Calculated properties

Compound & Symmetry & System & Theory & Remark & Result \\
\hline
La3IrPd2Sn3 & P-62m & - & PET-OMat-S (machine-learned potential) & - & Hill-averaged shear modulus G$_H$ 37.53 GPa; polycrystalline Young's modulus (Hill) 98.27 GPa; C11 132.6 GPa; C12 52.87 GPa; C13 69.81 GPa; C33 122.8 GPa \\
Zn$_2$SeTe & No. 156 & Bi-for-Te substitution (BiTe) (site 4 of 4), on 1 of 12 sublattice sites & r2SCAN meta-GGA & - & substitution energy E$_{sub}$ 2.09 eV \\
PbCd$_3$S$_4$ (lead cadmium sulfide) & No. 8 & - & DFT (PBEsol) & - & Debye temperature derived from elastic moduli 170.7 K \\
Au-Ag-In compound AuAg$_2$In & No. 139 & Mg-for-Ag substitution (MgAg), on 1 of 18 sublattice sites & HSE06 hybrid DFT & - & density of states N(E) averaged over approximately E$_F$ ± 0.4 eV 0.251 states/eV per atom \\
SrNiGe$_3$ (strontium nickel germanide) & No. 107 & Fe-for-Ni substitution (FeNi), on 1 of 5 sublattice sites & vdW-DF-cx & doubtful: it includes the strain energy of another functional's geometry & substitution energy E$_{sub}$ 0.77 eV \\
BeCdO$_2$ (beryllium cadmium oxide) & No. 122 & N-for-O substitution (NO), 3.12% N-doped & DFT (PBEsol) & - & total spin moment per cell 1 μ_B; largest atomic spin magnetic moment 0.454 μ_B \\
AuAgCuIn3 & C2/m & (110) surface, 4.7 Å film & DFT (PBEsol) & - & electron work function 4.31 eV \\
germanium diarsenide & - & neutral vacant As site (VAs) (site 4 of 4) in a sheet, 48 atoms/cell & HISS & - & calculated widest band gap in the vicinity of the Fermi level 1.057 eV; calculated gap between the highest occupied and lowest unoccupied levels 1.057 eV; total spin moment per cell 1 μ_B; largest atomic spin magnetic moment 0.250 μ_B \\
Sr-Pd-Au compound SrPd$_2$Au$_4$ & No. 139 & (100)-oriented surface, film 3.5 angstroms in thickness & r2SCAN meta-GGA & - & mean nearest-neighbor separation 2.808 Å; film thickness t from the outermost nuclear positions 2.747 Å; minimum interatomic distance 2.679 Å \\
Ru-Co-Al compound RuCo$_2$Al & No. 225 & (110)-oriented surface, film 4.1 angstroms in thickness & PBEsol+SOC & - & net magnetic moment μ 0.70 μB/atom \\
Cu$_7$BiO$_{12}$ (copper bismuth oxide) & No. 204 & neutral interstitial H atom ($\mathrm{H_{i}}$), 40 atoms/cell & r2SCAN+D3(BJ) & - & density of states N(E) averaged over approximately E$_F$ ± 0.4 eV 0.349 states/eV per atom \\
CaPb$_2$Te$_3$ (calcium lead telluride) & No. 164 & neutral vacant Ca site (VCa), 24 atoms/cell & r2SCAN meta-GGA & - & mean outward NN displacement Δr around the defect 0.065 Å; largest atomic shift in the host crystal 0.173 Å \\
Ba2InO3Br & P4/nmm & (100) surface, 6.4 Å film & HSE06 hybrid DFT & - & VBM depth below vacuum 5.17 eV \\
Mg-In compound Mg$_2$In$_7$ & No. 162 & - & HISS & doubtful: the k-mesh, or the interpolation on it, may be too coarse & density of states N(E) averaged over approximately E$_F$ ± 0.2 eV 0.238 states/eV per atom \\
Zr2TaSi2 & P4/mbm & (100) surface, 13.7 Å film & DFT (PBEsol) & - & density of states N(E) averaged over approximately E$_F$ ± 0.2 eV 0.792 states/eV per atom \\
β-Ge3N4 & P63/m & - & DD-RSH-CAM & - & calculated widest band gap in the vicinity of the Fermi level 4.525 eV; calculated gap between the highest occupied and lowest unoccupied levels 4.525 eV \\